DFT results

SrAg2SnS3Se (space group No. 1), vanadium substitutional on Sn, 1 in 4 / r²SCAN+D3(BJ)-ATM / net spin moment of the cell: 1.074 μB / largest spin moment on one atom: 1.182 μB
Ti2SnO6 (space group No. 162), In substitutional on Ti (InTi), 1 in 6 / MS1 / net spin moment of the cell: 1 μB / largest spin moment on one atom: 0.078 μB
ZnBi2F12, neutral Bi vacancy in a sheet, 30-atom cell / PBEsol / net spin moment of the cell: 1 μB / largest spin moment on one atom: 0.552 μB
ZnAs2 (space group P21/c), Ni substituting for Zn (site 1 of 2), 1 in 8 / PBEsol+U (remark: doubtful: the moment doesn't fit the electron count, so bands are partly filled on this k-mesh) / net spin moment of the cell: 0.678 μB / largest spin moment on one atom: 0.757 μB
gallium phosphide, vanadium substitutional on Ga, 1 in 27 / DD-r²SCANH / net spin moment of the cell: 2 μB / largest spin moment on one atom: 1.865 μB
H2NiC2N4 (space group No. 58), Sb substitutional on Ni (SbNi), 1 in 4 / TPSS / net spin moment of the cell: 5 μB / largest spin moment on one atom: 1.432 μB
NaLiCO3 (space group P-62m), Cl substituting for O (5-fold site), 1 in 18 / r2SCAN / net spin moment of the cell: 1 μB / largest spin moment on one atom: 0.198 μB
potassium dimolybdate (space group No. 2), N substitutional on O (NO) (site 3 of 7), 1 in 28 / LDA / net spin moment of the cell: 1 μB / largest spin moment on one atom: 0.820 μB
ferroelectric LiNbO3 (space group R3c), Si substituting for Li, 25% Si / LDA (remark: doubtful: the moment doesn't fit the electron count, so bands are partly filled on this k-mesh) / net spin moment of the cell: 2.269 μB / largest spin moment on one atom: 0.685 μB
C3N (space group Cmmm), S substituting for N, 25% S / r2SCAN / net spin moment of the cell: 0.988 μB / largest spin moment on one atom: 0.436 μB
AgNCO (space group No. 11), Sb substitutional on O (SbO), 1 in 8 / LDA / net spin moment of the cell: 1 μB
MnHfF6 (space group Fm-3m), Y substituting for Hf, 1 in 4 / r²SCAN-L / net spin moment of the cell: 19 μB / largest spin moment on one atom: 4.634 μB
wakefieldite (yttrium orthovanadate), Ga substitutional on vanadium (Ga_V), 1 in 8 / BEEF-vdW / net spin moment of the cell: 2 μB / largest spin moment on one atom: 0.323 μB
stannite-type Cu2HgSnTe4, Co substitutional on Sn (CoSn), 1 in 4 / r²SCAN+rVV10 (remark: doubtful: the moment doesn't fit the electron count, so bands are partly filled on this k-mesh) / net spin moment of the cell: 1.864 μB / largest spin moment on one atom: 2.119 μB
Mg2Zr3O8 (space group No. 12), vanadium substitutional on Zr (site 2 of 2), 1 in 6 / PBEsol / net spin moment of the cell: 1 μB / largest spin moment on one atom: 0.780 μB
RbNaMg2Bi2 (space group No. 99), Li substitutional on Mg (LiMg), 1 in 8 / WC (remark: doubtful) / net spin moment of the cell: 0.285 μB / largest spin moment on one atom: 0.061 μB
K2LiAs (space group Cmcm), neutral K vacancy, 32-atom cell / r2SCAN (remark: doubtful: the moment doesn't fit the electron count, so bands are partly filled on this k-mesh) / net spin moment of the cell: 0.759 μB / largest spin moment on one atom: 0.217 μB
Ca2CoPt3Si4 (space group No. 115), neutral Co-on-Si antisite (CoSi) (site 2 of 3), 30-atom cell / PBEsol (remark: doubtful) / net spin moment of the cell: 2.576 μB
PZT 50/50 (space group No. 8), H substitutional on O (HO) (next to 2 Zr), 1 in 18 / optPBE-vdW (remark: doubtful) / net spin moment of the cell: 0.110 μB / largest spin moment on one atom: 0.178 μB
W5S7Se3, N substituting for S (site 3 of 7) in a sheet, 1 in 14 / HSE06 (remark: doubtful) / net spin moment of the cell: 0.000 μB / largest spin moment on one atom: 0.000 μB
MgH4O2I2 (space group No. 12), Se substitutional on I (SeI), 1 in 6 / r²SCAN+D3(BJ) / net spin moment of the cell: 1 μB / largest spin moment on one atom: 0.656 μB
chalcopyrite silver aluminium sulfide (space group No. 122), Re substitutional on Ag (ReAg), 1 in 8 / r2SCAN / net spin moment of the cell: 2 μB
KOsOCl4, Ca substitutional on K (CaK) in a sheet, 1 in 4 / r2SCAN (remark: doubtful) / net spin moment of the cell: 1.662 μB
Be2ZnTe3 (space group No. 9), neutral Be vacancy (VBe) (site 2 of 2), 36-atom cell / r²SCAN+D4 (remark: doubtful: the moment doesn't fit the electron count, so bands are partly filled on this k-mesh) / net spin moment of the cell: 1.222 μB / largest spin moment on one atom: 0.114 μB
chalcopyrite silver indium sulfide (space group No. 122), Mo substitutional on In (MoIn), 1 in 8 / PBEsol+SOC / net spin moment of the cell: 1.065 μB / largest spin moment on one atom: 0.763 μB / largest orbital moment on one atom, in size: 0.009 μB
Cd7HgSe7Te (space group No. 156), Au substitutional on Cd (AuCd) (site 1 of 7), 1 in 21 / PBEsol (remark: doubtful) / net spin moment of the cell: 0.216 μB / largest spin moment on one atom: 0.036 μB
CuAu-I-type PtMn, Ir substitutional on Pt (IrPt), 1 in 16 / HSE06 / net spin moment of the cell: 0.000 μB
HfSiO4 (space group I41/amd), Ru substituting for Si, 1 in 8 / r²SCAN+D3(BJ) / net spin moment of the cell: 2 μB / largest spin moment on one atom: 1.055 μB
CsB3H3 (space group No. 225), neutral native Cs interstitial (Cs_i), 28-atom cell / r2SCAN (remark: doubtful) / net spin moment of the cell: 0.338 μB / largest spin moment on one atom: 0.019 μB
Zr3GeO8 (space group No. 121), Sr substitutional on Zr (SrZr) (8-fold site), 1 in 6 / r²SCAN+D3(BJ)-ATM / net spin moment of the cell: 2 μB / largest spin moment on one atom: 0.347 μB
wolframite InTaO4 (space group P2/c), Pd substituting for Ta, 1 in 4 / MS-B86bl / net spin moment of the cell: 1 μB / largest spin moment on one atom: 0.266 μB
Ag2HgSnS2Se2 (space group No. 42), As substitutional on S (AsS), 25% As / r2SCAN (remark: doubtful) / net spin moment of the cell: 0.027 μB / largest spin moment on one atom: 0.008 μB